DFT results

Within CCSD(T)//PBE0-D3(BJ), the gas-phase reaction GeH3(CF3) → GeH2 + CHF3 (remark: not checked against measurements) is found to have a reaction enthalpy at 298 K of 113.8 kJ/mol.

Within r²SCAN+rVV10, an antiparallel bilayer of H-MoTe2 in AbA CbC stacking (stacking sequence read from the bottom up, capital letters denote anions) (remark: not checked against measurements) is found to have an energy relative to AbA BaB stacking of 36.49 meV per unit cell.

Within RPBE//rev-vdW-DF2, Mo(CH2CHCHCH2)(ads) → Mo(CH2CHCCH2)(ads) + H(ads) on the Mo(110) surface (remark: this method puts whole depositions too far uphill; a bond is so stretched that an adsorbate may be little more than its pieces) is found to have a reaction energy (each species adsorbed separately) of -0.09 eV.

Within RPBE//r²SCAN+rVV10, the removal of one surface atom as Ag(g) on silver (100) surface, bare before adsorption, with 6.0 × 10¹⁴ Br atoms/cm² adsorbed (1.33 nm² supercell) (remark: not checked against measurements; an upper bound) is found to have a removal energy (at the easiest site found, with any ligands taken from the surface) of 2.15 eV.

Within harmonic transition-state theory on r²SCAN+rVV10//rev-vdW-DF2, the reaction IrCp(CO)* → Ir(Cp)* + CO* on Ir(211) (remark: the same calculation in rev-vdW-DF2 missed its lab check on barriers) is found to have a log10 of the forward rate constant in s⁻¹ (200 °C) of 7.1, a log10 of the forward rate constant in s⁻¹ (300 °C) of 8.1, a log10 of the forward rate constant in s⁻¹ (400 °C) of 8.9 and a log10 of the backward rate constant in s⁻¹ (300 °C, per site at unit coverages) of 3.5.

atomic N adsorbed on Ru(0001) precovered with 1.9 (EtCp) per nm² (1.59 nm² cell) was studied in optB88-vdW//rev-vdW-DF2 (remark: the same calculation in rev-vdW-DF2 missed its lab check on clean surfaces; the clean surface's cell may differ in width), where its change in adsorption energy from the clean surface (positive if weaker) equals 0.08 eV.

gaseous GaI (name: gallium monoiodide) was studied in PBE0-D3(BJ)//ωB97X-D3(BJ) (remark: not checked against measurements; probably a little low, as the bonds to iodine come out too short), where its vertical electron affinity equals 0.39 eV and its anion vertical detachment energy equals 0.61 eV.

a freestanding ZrO2 membrane with (001) faces and 6 cation layers, derived from the polar oIII polymorph (Pca2_1) (c as the polar axis, each termination takes up 2 H2O per cell of area 27 Å², terminations named for their as-cleaved polarity) was studied in HSE06 on r²SCAN+rVV10 geometries (remark: not checked against measurements; the film left that phase as it relaxed, and what it became depends on the search; sensitive to the arrangement of H; the k-mesh can miss a band edge), where its ionisation energy (polarization's positive face) equals 5.92 eV, its ionisation energy (polarization's negative face) equals 6.27 eV, its electron affinity (polarization's positive face) equals 0.65 eV, its electron affinity (polarization's negative face) equals 1.00 eV and its calculated band gap (counting any surface states) equals 5.27 eV.

a Si dangling bond (three O back bonds) near the interface of SiO2 with the polar faces of 4H-SiC (4.6 Å into the amorphous SiO2 from interface 1, the Si face, (0001), of 4H-SiC against SiO2, total charge 0, reaction: Si• + NH3 → Si-NH2 + H) was studied in HISS (remark: one path at one site in one model; the bonds that change differ from those named; not checked against measurements), where its reverse barrier equals 0.76 eV.

Within HSE, a pair made of a C-for-O substitution and an O-site vacancy (CO–VO) in ferroelectric orthorhombic hafnium(IV) oxide (lowest-energy structure taken separately for each charge) (remark: not checked against measurements) is found to have a relaxation volume (charge 0) of 4.3 Å³, a slope of the formation energy with tensile biaxial strain in the (001) plane (charge 0) of -2 meV/% and a slope of the formation energy with tensile strain under uniaxial stress along [100] (charge 0) of 85 meV/%.

Within scalar-relativistic CCSD(T), a single gas-phase pair of neutral Cr and Se atoms (ΔE = E_pair − ΣE_atom, lowest electronic state identified) (remark: not checked against measurements) is found to have an interaction energy (0.4 Å apart) of 2662.2 eV, an interaction energy (0.45 Å apart) of 1851.1 eV, an interaction energy (0.5 Å apart) of 1328.2 eV, an interaction energy (0.6 Å apart) of 745.9 eV, an interaction energy (0.7 Å apart) of 453.3 eV and an interaction energy (0.8 Å apart) of 282.1 eV.

Within rev-vdW-DF2//r²SCAN+rVV10, the reaction Ru(dmbd)(CO)3 → Ru(CO)3* + dmbd* (Ru(dmbd)(CO)3 = tricarbonyl(2,3-dimethylbutadiene)ruthenium) at a full inhibitor layer of butanethiol (bound by BuSH → C4H9S* + ½ H2; 5.6 per nm²) on bare TiN(100) (1.78 nm² cell) (remark: not checked against measurements; from a constrained structure, not a true saddle; its electronic state is in doubt; the inhibitors move aside, over an unknown barrier; the reference layer relaxed to a lower form) is found to have an activation barrier (from the adsorbed state) of 6.75 eV.

Within ωB97X-D3(BJ), gaseous Mo(MeCp)2⁻ (doublet, anion of: bis(methylcyclopentadienyl)molybdenum) is found to have a Hirshfeld charge on the Mo atom of 0.30 e, a Hirshfeld charge on each methylcyclopentadienyl ligand of -0.65 e, a Hirshfeld spin population on the Mo atom of 0.84 and a Hirshfeld spin population on each methylcyclopentadienyl ligand of 0.08.

the gas-phase abstraction Al(CH3)2Cl + H → Al(CH3)2 + HCl was studied in transition-state theory with Eckart tunneling on ωB97M-V//ωB97X-D3(BJ), where its log10 of the reaction probability per collision (100 °C, high-pressure limit) equals -13.9, its log10 of the reaction probability per collision (200 °C, high-pressure limit) equals -11.4, its log10 of the reaction probability per collision (300 °C, high-pressure limit) equals -9.8 and its log10 of the reaction probability per collision (400 °C, high-pressure limit) equals -8.7.

The initial uptake of MoCl5 after the inhibitor pinacolborane (100 Pa; a full layer wherever it stays) on bare Mo(110) versus amorphous SiO2 with 4.1 OH per nm² (precursor at 10 Pa) was studied in transition-state theory on rev-vdW-DF2//r²SCAN+rVV10 (no better than guessing on published processes) (remark: this method missed its lab check on sticking probabilities; first steps on ideal surfaces, not a film's selectivity; one patch of a glass that a learned potential made; the slab has a lower form; this approach missed its lab check on selectivity; uptake on Mo(110) is rough; uptake on SiO2 is rough), where its log10 of the uptake rate on Mo(110) over that on SiO2 (400 °C) equals -3.4.

Within transition-state theory on r²SCAN+rVV10, WF6 adsorbed on a full inhibitor layer of (dimethylamino)trimethylsilane (bound by SiMe3(NMe2) + H* → SiC3H9* + C2H7N; 2.8 per nm²) on amorphous SiO2 with 4.1 OH/nm² (1.45 nm² supercell, gas pressure 10 Pa) (remark: not checked against measurements; one patch of a glass that a learned potential made; the slab has a lower form; with estimated vibrations) is found to have a log10 of the equilibrium fractional coverage by the intact molecule, ignoring reactions (400 °C) of -9.9.

Cl on O's site in amorphous In-Ga-Zn oxide (In:Ga:Zn = 5:1:6) was studied in HSE06 (relaxed in HSE06) (remark: a learned potential made the glass; not checked against measurements; some sites trap no further electrons; some of its traps are shallow in r2SCAN, and may ionise in a larger cell), where its standard deviation over sites of the transition level (+1/-1) equals 0.40 eV.

a single gas-phase pair of neutral Tc and Sn atoms (ΔE = E_pair − ΣE_atom, lowest electronic state identified) was studied in scalar-relativistic ωB97M-V (remark: not checked against measurements), where its interaction energy (0.35 Å apart) equals 8437.7 eV, its interaction energy (0.4 Å apart) equals 5789.2 eV, its interaction energy (0.45 Å apart) equals 4152.2 eV, its interaction energy (0.5 Å apart) equals 3081.2 eV, its interaction energy (0.6 Å apart) equals 1767.2 eV and its interaction energy (0.7 Å apart) equals 1019.3 eV.

gaseous Al(EtCp)Me2 (name: (ethylcyclopentadienyl)dimethylaluminium) was studied in binary-encounter-Bethe (BEB) theory on Hartree-Fock orbitals with an ωB97M-V threshold (remark: not checked against measurements), where its peak total electron-impact ionization cross section equals 24.7 Å² and its electron energy at the peak of the ionization cross section equals 72 eV.

Within PBE0-D3(BJ), the gas-phase reaction AlH2I → AlI + H2 (remark: not checked against measurements) is found to have a reaction enthalpy at 298 K of 69.5 kJ/mol and a reaction entropy at 298 K and 1 bar of 105 J/(mol K).

Within LDA, Al0.67Sc0.33N:Be,O (layered hexagonal, planarity enforced, Be = 8.33% of cations, O = 8.33% of anions) (fully relaxed, single Al28Sc16Be4N44O4 SQS) (remark: not checked against measurements) is found to have an energy relative to the wurtzite phase of 48.7 meV per formula unit.

Within HSE, a P-for-Al substitution (PAl) in α-aluminum(III) oxide (overall spin moment 1 μB when the defect charge is -3, 0 μB when it is -4) (remark: one charge is never the lowest (negative U); an unsure charge correction; such energies were too low in their lab check) is found to have a vertical photoionization energy (electron release from charge -4) of 2.80 eV and a vertical emission energy if radiative (hole capture at charge -4) of 5.32 eV.

gaseous HfCl3(OMe) (name: trichloro(methoxo)hafnium) was studied in binary-encounter-Bethe (BEB) theory on Hartree-Fock orbitals with an ωB97M-V threshold (remark: not checked against measurements; Hartree-Fock's electronic state may differ from DFT's), where its peak total electron-impact ionization cross section equals 16.4 Å² and its electron energy at the peak of the ionization cross section equals 76 eV.

Within ωB97X-D3(BJ), gaseous Ni(EtCp)2 (name: bis(ethylcyclopentadienyl)nickel) is found to have a shortest Ni-C distance (center to ligand) of 2.186 Å, a longest Ni-C distance (center to ligand) of 2.201 Å and a EtCp-Ni-EtCp angle of 179 degrees.